- Mo₂VS₄ (space group C2/m), uniaxial [001] strain of -1.2%: DFT (PBEsol) magnetic moment per atom 0.23 μ_B/atom
- Pt₄Rh₃ (space group Immm), uniaxial [001] strain of -1.2%: DFT (r2SCAN) lattice parameter a 2.755 Å, b 3.899 Å, lattice constant c 19.03 Å, density 17.70 g/cm3, average distance from each atom to its closest neighbor 2.701 Å, minimum first-shell distance around Rh 2.695 Å
- WSbS5 (space group C2/c): r2SCAN+SOC (remark: doubtful: it includes the strain energy of another functional's geometry) formation energy from the elements -0.19 eV per atom
- Cu₂Pd₈Fe (space group C2/m): MACE-MPA-0 (machine-learned potential) (remark: without LO-TO splitting) highest Γ-point phonon frequency 196 cm-1
- PdPt₃Se₈ (space group R-3m): r2SCAN+D3(BJ) lattice parameter a 7.379 Å, lattice constant c 17.06 Å, density 8.195 g/cm3, average distance from each atom to its closest neighbor 2.506 Å
- AlFe₂Re (space group F-43m): DFT (r2SCAN) density 10.46 g/cm3, average distance from each atom to its closest neighbor 2.558 Å, lattice parameter a 5.909 Å, average of the 8 shortest interatomic distances from the Re site 2.558 Å
- ordered Sn₀.₅Si₀.₅P (space group I-42d): hybrid DFT (HSE06) V/N 21.4 Å3/atom
- TiTa₂SiC₄ (space group P3m1), under biaxial strain of +1% in the (10-10) plane: DFT (PBEsol) DOS within ~0.2 eV of EF 0.475 states/eV per atom, strain energy 2.245 meV atom⁻¹, average in-plane normal stress (+ tensile, − compressive) 2.755 GPa